formula  space group  functional  result
WS₂:Nb ([Nb] = 10^20.3 cm⁻³, growth temperature 1100 °C, anion share 0.76)  -  HSE06 defect energies with mass action  base-10 logarithm of the hole concentration per cm³ 19.64; solute supersaturation Δμ -0.316 eV
GaSb at +1.6% strain  -  PBEsol  energy relative to the phase-separated binaries 0.0 meV/atom
NbRhSb  Pnma, #62  PBEsol  formation energy per atom -0.4 eV atom⁻¹
SrLa₂C₆  Fmmm, #69  r²SCAN+rVV10  crystal density 4.66 g cm⁻³; E_compound − E_competing phases 15 meV/atom; crystal binding energy relative to isolated atoms 6.55 eV atom⁻¹; total density of states (TDOS) at EF 0.22 per eV per atom